Simulation summary

We ran rVV10 on Ta4Se3S5 (Cm) and found that its density of electronic states g(E) within roughly 0.4 eV on either side of the Fermi level is 0.489 states/eV per atom, its GH is 29.15 GPa, its E_VRH is 71.97 GPa and its isotropic Poisson ratio (VRH) is 0.234. We ran r²SCAN+SOC on HfV₂Rh₉ (P3̄m1) ((0001) biaxial strain, ε = +0.8%) and found that its density of electronic states g(E) within roughly 0.4 eV on either side of the Fermi level is 0.695 states/eV per atom. When B₅N₃AsP (Amm2) is calculated with GFN1-xTB (tight binding), the density of electronic states g(E) within roughly 0.4 eV on either side of the Fermi level is 0.134 states/eV per atom and the maximum zone-centre phonon frequency ω_max of the modelled cell is 1382 cm⁻¹. We ran HSE06 on Mg2Pt2Ga (C2/m) and found that its density of electronic states g(E) within roughly 0.4 eV on either side of the Fermi level is 0.271 states/eV per atom. We ran r2SCAN on KHg₂BSe₂S₂ (Pmn2₁) (remark: doubtful) and found that its density of electronic states g(E) within roughly 0.4 eV on either side of the Fermi level is 0.097 states/eV per atom. When Nb3VAu2 (P1) is calculated with r2SCAN, the density of electronic states g(E) within roughly 0.4 eV on either side of the Fermi level is 0.898 states/eV per atom, the maximum zone-centre phonon frequency ω_max of the modelled cell is 244.6 cm⁻¹ and the ΔH_mix relative to V₂Au (C2/m) and Nb₂Au (C2/m) is 21.38 meV/atom. When ZrCuAl (P6̄m2) is calculated with SCAN, the density of electronic states g(E) within roughly 0.4 eV on either side of the Fermi level is 0.522 states/eV per atom. When Ca₄TeSIBr (P2/m) is calculated with r²SCAN+D3(BJ)-ATM+SOC, the density of electronic states g(E) within roughly 0.4 eV on either side of the Fermi level is 0.448 states/eV per atom and the ΔH_mix relative to Ca₄TeSI₂ (P2/m) and Ca₄TeSBr₂ (P2/m) is 20.94 meV/atom. When Zn3AgAl2 (Pm) is calculated with PBEsol, the density of electronic states g(E) within roughly 0.4 eV on either side of the Fermi level is 0.298 states/eV per atom and the maximum zone-centre phonon frequency ω_max of the modelled cell is 296.1 cm⁻¹. We ran PBEsol on WVGe (P4/nmm) and found that its density of electronic states g(E) within roughly 0.4 eV on either side of the Fermi level is 0.758 states/eV per atom and its maximum zone-centre phonon frequency ω_max of the modelled cell is 340.3 cm⁻¹. When HfV₂C₂ (Immm) is calculated with r²SCAN+D3(BJ), the density of electronic states g(E) within roughly 0.4 eV on either side of the Fermi level is 0.356 states/eV per atom. When MgLa₂ (P4/mmm) is calculated with LDA, the density of electronic states g(E) within roughly 0.4 eV on either side of the Fermi level is 1.177 states/eV per atom. When Ti₄Co₇Ni (P2/m) (at a pressure of 20 GPa) is calculated with HSE06, the density of electronic states g(E) within roughly 0.4 eV on either side of the Fermi level is 0.832 states/eV per atom. We ran HSE06 on BaSr2ZrAl2O9 (P-3m1) (+1% biaxial strain in the (0001) plane, other dimensions held) and found that its density of electronic states g(E) within roughly 0.4 eV on either side of the Fermi level is 0.457 states/eV per atom, its energy relative to the unstrained structure is 2.920 meV/atom and its direction-averaged in-plane stress σip (positive for tension) is 3.647 GPa. We ran HSE06 on WFe₄ (Fmmm) and found that its density of electronic states g(E) within roughly 0.4 eV on either side of the Fermi level is 0.487 states/eV per atom, its electron spin polarization in an energy window around EF is -23.61 % and its maximum local spin moment is 3.068 μ_B. We ran r²SCAN+rVV10 on Cr2InGaO8 (Imm2) (on the lattice of Mo2InGaO8) and found that its density of electronic states g(E) within roughly 0.4 eV on either side of the Fermi level is 0.344 states/eV per atom, its electron spin polarization in an energy window around EF is 99.84 % and its maximum local spin moment is 1.605 μ_B.